ZnLaSbO (P4/nmm) (carriers: both) was studied in hybrid DFT (HSE06), where its smallest HSE06-calculated vertical energy distance from the hole band to the next band near the VB edge equals 0.35 eV and its larger of the average electron and hole effective masses in HSE06 equals 0.34 mₑ.